DFT results

Q: What does r2SCAN molecular dynamics give for the recoil ejection of H from the surface of (100) silicon substrate, originally bare with buckled dimers in a p(2×2) pattern, that has taken up 0.8 × 10¹⁴ HBr/cm² (individual trajectory of hydrogen recoiling perpendicularly outward from 0.63 Å below the slab's highest atom, initial kinetic energy 3.687 eV, 1 H–Si bond to the surface, 0 K, 1.18 nm² cell)?
A: The outward normal displacement of H at t = 2.14 fs is 0.53 Å, the outward normal displacement of H at t = 4.96 fs is 1.05 Å, the outward normal displacement of H at t = 9.22 fs is 1.56 Å and the outward normal displacement of H at t = 15.28 fs is 2.05 Å.